Simulation summary

Task: estimate the r2SCAN result for Ti2SnB in P63/mmc.
Answer: magnetic moment 0.00 μB per atom

Q: What does r2SCAN give for tetragonal SmPd4Ag5 in P4/mmm (remark: 4f moments left out)?
A: The magnetic moment is 0.00 μB per atom.